Computed values

| formula | symmetry | system | functional | remark | result |
|---|---|---|---|---|---|
| Hf2ZrNi | Pnma, orthorhombic | - | PET-OMat-S (machine-learned potential) | - | formation enthalpy -0.2 eV/atom |
| (0 0 1) ScZr2Co surface | Pnma, orthorhombic | 8.5 Å slab | r2SCAN | - | electronic DOS in a window of about ±0.2 eV centered on the Fermi energy 1.317 states/eV per atom |
| Al2NP | P3m1, trigonal | P-site Sn (site 2 of 2), substituted fraction x = 1/8 | r2SCAN | doubtful | substitution energy 3.4 eV |
| Ag3Cl5 | C2/m, monoclinic | - | r2SCAN | - | mean interatomic distance between chlorine and its 2 nearest neighbouring atoms 2.486 Å |